Computed values

Within a mean-field microkinetic model on rev-vdW-DF2 (worse than guessing on published processes), thermal ALD of Ru on Ru(0001) from Ru(dmpd)2, then O3, then H2 (doses: 10 Pa for 2 s then 100 Pa for 10 s then 100 Pa for 10 s, with 5 s purges, dmpd: 2,4-dimethylpentadienyl) (remark: this model missed its lab check; the model has no sink for the precursor's carbon, so any that stays limits growth; no growth of Ru, with solid RuO2 favoured; that may be false, as this functional puts deposition too far uphill) is found to have a net Ru growth per cycle (100 °C) of 0.00 atoms/nm².